DFT results

Compound; Space group; Method; Calculated energy gap [eV]
Sc21Zr6N26; R-3m; r²SCAN; 0.00
Al8Mn2C5; R-3m; r²SCAN; 0.00